Calculated properties

Crystal  Space group  System  Functional  Remark  Specific surface energy [J/m²]
GaAlSb2  P3m1  (11-20) surface, 6.6 Å film  PET-OMat-S (machine-learned potential)  -  0.46
CaBe2Ge2-type LaNi<sub>2</sub>As<sub>2</sub>  -  (100) slab, 8.4 Å thick layer  MACE-MPA-0 (machine-learned potential)  -  0.92
beta-diniobium nitride  P-31m  (10-10) slab, 9.1 Å thick layer  r²SCAN  doubtful: it includes the strain energy of another functional's geometry  2.84
orthorhombic WSiGe  Pmmn  (010) slab, 16.1 Å thick layer  GGA-PBE  -  1.90